DFT results

TiTaGaAl (Pmmm); HISS; bulk modulus B: 155 GPa
hexagonal YRuAl (P-62m, no. 189); HSEsol; bulk modulus B: 125 GPa